First-principles data

R-3m Ti8C5(01-12) on Fm-3m MgO(100) by r2SCAN+rVV10 with HSE06 band edges (remark: this method failed a lab check: a barrier's change between two metals on one substrate) => electron barrier 2.30 eV, hole barrier 4.39 eV
I41/amd Sn(110) on Pc Ag2ZnSiS4(010) by r2SCAN+rVV10 with HSE06 band edges (remark: this method failed a lab check: a barrier's change between two metals on one substrate) => electron barrier 1.43 eV, hole barrier 1.55 eV
the interface of CoSi2(001) on Si0.5Ge0.5(001) by DFT-r2SCAN (remark: an idealized interface; this method failed its lab check) => electron barrier 0.40 eV, hole barrier 0.20 eV
Pt$_3$Sn (111) bonded to B-type pentoxide-structured Ta$_2$O$_5$ (110) by r2SCAN+rVV10 with HSE06 band edges => electron barrier 2.22 eV
Si with an a-Ti$_{0.6}$Sr$_{0.4}$O$_{1.6}$ overlayer by r2SCAN with hybrid band edges (remark: a learned potential made the glass; this method failed its lab check) => electron barrier 0.91 eV, hole barrier 3.591 eV
Hf2Ga on SiGe(001) by r2SCAN with HSE06 band edges (remark: this method failed its lab check) => electron barrier 0.54 eV, hole barrier 0.49 eV
CuAl/InGaAs$_2$ (110) contact by r2SCAN with HSE06 band edges (remark: this method failed its lab check) => electron barrier -0.07 eV, hole barrier 0.59 eV
NiSi/Si (110) contact, with Be segregated at the interface by r2SCAN with HSE06 band edges (remark: this method failed its lab check) => electron barrier 0.51 eV, hole barrier 0.61 eV
Pm$\bar{3}$m TmTl (100) deposited on P$\bar{4}$m2 AlInP$_2$ (001) [zincblende (100)] by r2SCAN+rVV10 with HSE06 band edges (remark: this method failed a lab check: a barrier's change between two metals on one substrate; 4f levels left out) => electron barrier 0.83 eV, hole barrier 1.35 eV
Si with an a-Al$_{0.6}$Si$_{0.4}$O$_{1.7}$ overlayer by r2SCAN with hybrid band edges, after melting in r2SCAN (remark: this method failed its lab check) => electron barrier 2.005 eV, hole barrier 5.02 eV
C2/m CoGe (001) deposited on P$\bar{4}$m2 AlGaAs$_2$ (001) [zincblende (100)] by r2SCAN+rVV10 with HSE06 band edges (remark: this method failed a lab check: a barrier's change between two metals on one substrate) => electron barrier 0.93 eV, hole barrier 0.82 eV
Pm$\bar{3}$m LuPd (110) deposited on P2$_1$/c Ca$_3$WO$_6$ (10$\bar{1}$) by r2SCAN+rVV10 with HSE06 band edges (remark: this method failed a lab check: a barrier's change between two metals on one substrate) => electron barrier 0.52 eV, hole barrier 4.10 eV
Pt substituting for Er at the Er$_3$Si$_5$(11$\bar{2}$1)/Si(001) interface, 2D concentration of 1.69×10¹⁴ atoms per cm² by DFT-r2SCAN (remark: another sort of site lies lower; an idealized interface; this method failed its lab check) => electron barrier 0.65 eV, hole barrier 0.13 eV
ZrRh3 on GaN(0001) by r2SCAN with HSE06 band edges (remark: this method failed its lab check) => electron barrier 1.41 eV, hole barrier 1.74 eV
Ce (001) bonded to orthorhombic perovskite-structured LaScO$_3$ (100) by r2SCAN+rVV10 with HSE06 band edges => electron barrier 1.27 eV
Ir on diamond(110) by r2SCAN with HSE06 band edges (remark: this method failed its lab check) => electron barrier 4.10 eV, hole barrier 1.20 eV
Cu (111) bonded to β-YF3-structured YF$_3$ (111) by r2SCAN+rVV10 with HSE06 band edges => electron barrier 4.27 eV
Cmcm ZrSi$_2$ (010) deposited on P6$_3$/mmc InSe (0001) by r2SCAN+rVV10 with HSE06 band edges (remark: this method failed a lab check: a barrier's change between two metals on one substrate) => electron barrier 0.38 eV, hole barrier 0.74 eV
Ta(110) on YF3(111) (β-YF3 structure) by r2SCAN+rVV10 with HSE06 band edges => electron barrier 3.48 eV
P6/mmm YSi2(10-11) on P-3m1 Ge2Sb2Te5(0001) by r2SCAN+rVV10 with HSE06 band edges (remark: this method failed a lab check: a barrier's change between two metals on one substrate) => electron barrier -0.11 eV, hole barrier 0.44 eV
Pm-3m SmRh(111) on R-3m B(10-11) by r2SCAN+rVV10 with HSE06 band edges (remark: this method failed a lab check: a barrier's change between two metals on one substrate; 4f levels left out) => electron barrier 1.27 eV, hole barrier 0.79 eV
R$\bar{3}$m PdCoO$_2$ (0001) deposited on R$\bar{3}$m MgB$_9$N (0001) by r2SCAN+rVV10 with HSE06 band edges (remark: this method failed a lab check: a barrier's change between two metals on one substrate) => electron barrier 1.25 eV, hole barrier 1.11 eV
TiSi/CdZnTe$_2$ (110) contact by r2SCAN with HSE06 band edges (remark: this method failed a lab check: a barrier's change between two contacts on one III–V crystal; this method failed a lab check: a barrier's change between two nitrides or other such compounds on Si or Ge) => electron barrier 0.39 eV, hole barrier 1.09 eV
4H-SiC with an a-Sr$_{0.6}$Ti$_{0.4}$O$_{1.4}$ overlayer by r2SCAN with hybrid band edges (remark: a learned potential made the glass; this method failed a lab check: barrier for electrons) => electron barrier 0.127 eV
ScCo/α-Ga$_2$O$_3$ (0001) contact by r2SCAN with HSE06 band edges (remark: this method failed its lab check) => electron barrier -0.14 eV, hole barrier 4.77 eV
NbB on GaP(001) by r2SCAN with HSE06 band edges (remark: this method failed its lab check) => electron barrier 1.25 eV, hole barrier 0.98 eV
P6$_3$/mcm Zr$_5$Al$_3$C (10$\bar{1}$0) deposited on Pnma LaAsTe (001) by r2SCAN+rVV10 with HSE06 band edges (remark: this method failed a lab check: a barrier's change between two metals on one substrate) => electron barrier -0.12 eV, hole barrier 0.58 eV
P4$_2$/nmc Nb$_4$O$_5$ (101) deposited on Fm$\bar{3}$m ThO$_2$ (111) by r2SCAN+rVV10 with HSE06 band edges (remark: this method failed a lab check: a barrier's change between two metals on one substrate) => electron barrier 1.94 eV, hole barrier 4.09 eV
Rh/InAlAs$_2$ (110) contact by r2SCAN with HSE06 band edges (remark: this method failed a lab check: a barrier's change between two contacts on one III–V crystal; this method failed a lab check: a barrier's change between two nitrides or other such compounds on Si or Ge) => electron barrier 0.65 eV, hole barrier 0.71 eV
monolayer SnS2 on Ag(100) by r2SCAN+rVV10 with HSE06 band edges (remark: this method failed a lab check: a barrier's change between two contacts, against spectra) => electron barrier 0.142 eV, hole barrier 2.321 eV
Pm$\bar{3}$m TiRu (110) deposited on P6$_3$/mmc MoTe$_2$ (0001) by r2SCAN+rVV10 with HSE06 band edges (remark: this method failed a lab check: a barrier's change between two metals on one substrate) => electron barrier 0.31 eV, hole barrier 0.90 eV
monolayer MoS2 on As(01-12) by r2SCAN+rVV10 with HSE06 band edges (remark: this method failed a lab check: a barrier's change between two contacts, against spectra) => electron barrier 0.38 eV, hole barrier 1.697 eV